Compound	System	Functional	Remark	Bond length Si-O [Å]	Bond length Si-O (to the adsorbate) [Å]
(101) facet of SiO2 in the α-cristobalite phase capped with 4.9 Cl per nm²	surface Si atom (bonded to 3 O, and to O of the adsorbate; 2.4 Å below the adsorbate-free surface's top heavy atom) beside reacted atomic O (turned into ClO (with Cl from the slab, on Si)), adsorption density 0.61 nm⁻²	r2SCAN+rVV10	other products may be lower	1.61	1.65